PBEsol predicts that Cu3Ni [Fm-3m] has an E_form of 0.04 eV per atom.